DFT (PBEsol) run on Bi2 Ni1 Ru1 Ti2 in I-42d finished: lowest zone-centre optic mode frequency (negative when imaginary) = 68.91 1/cm
vdW-DF run on Co1 Pd1 Sn2 in P-3m1 finished: lowest zone-centre optic mode frequency (negative when imaginary) = 120.4 1/cm
rigid-ion Morse (force field) run on Mg6 O8 Ti1 in Fm-3m, ε_[001] = -1%, uniaxial finished: lowest zone-centre optic mode frequency (negative when imaginary) = 157.0 1/cm
MACE-MPA-0 (machine-learned potential) run on Fe3 Ta2 V1 in P6₃/mmc finished: lowest zone-centre optic mode frequency (negative when imaginary) = 60.30 1/cm
PET-MAD-S 1.6 (machine-learned potential) run on Cl4 Cs1 H2 K1 in I422 finished: lowest zone-centre optic mode frequency (negative when imaginary) = 38.71 1/cm
DFT (PBEsol) run on Cs1 Pd1 Se2 Tl1 in Imm2 finished: lowest zone-centre optic mode frequency (negative when imaginary) = 19.45 1/cm
DFT-LDA run on Cu1 N2 in R-3m, at the lattice parameters of CuO₂ finished: lowest zone-centre optic mode frequency (negative when imaginary) = 430.9 1/cm
GFN1-xTB (tight binding) run on Ge11 Si1 in C222 finished: lowest zone-centre optic mode frequency (negative when imaginary) = 60.79 1/cm